Simulation summary

## Ti3Zn3O in Fd-3m
r2SCAN meta-GGA results
Vzz at the Ti nucleus: -0.95 ×10²¹ V/m²
EFG asymmetry parameter η at the Ti site: 0.58
magnitude of e²qQ/h at the Ti site: 5.69 MHz
highest pure quadrupole resonance frequency of titanium: 1.18 MHz
Vzz at the O nucleus: 0.05 ×10²¹ V/m²
EFG asymmetry parameter η at the O site: 0.00

## intermetallic Sr3Co4Sn4 in I-43m
r2SCAN meta-GGA results
partial DOS of Sr 4d states at EF per eV and Sr atom: 0.26
partial DOS of Co 3d states at EF per eV and Co atom: 0.69
partial DOS of Sn 5s states at EF per eV and Sn atom: 0.018
partial DOS of Sn 5p states at EF per eV and Sn atom: 0.30